Simulation summary

r2SCAN+rVV10 predicts that a neutral Cu interstitial in CrF₅ (C2/c) (chromium-rich, 36 atoms/cell) (remark: doubtful) has a ΔE_f of -4.18 eV.